{"formula": "hcp calcium metal", "case": "(0001) face, film 16.0 angstroms in thickness", "xc": "PBEsol", "E_vac − EF [eV]": 3.08, "lab value": "Ca (fcc, Fm-3m): work function 2.9 eV"}
{"formula": "PdZn5", "sg": "P-62m", "case": "(10-10) face, film 4.1 angstroms in thickness", "xc": "PBEsol", "E_vac − EF [eV]": 3.90}